Q: What does PW91 give for Ca4SbAsSe in P3m1 (remark: doubtful: it includes the strain energy of another functional's geometry)?
A: The ΔE<sub>mix</sub> vs. P-6m2 Ca<sub>4</sub>Sb<sub>2</sub>Se and P-6m2 Ca<sub>4</sub>As<sub>2</sub>Se is -0.186 meV per atom.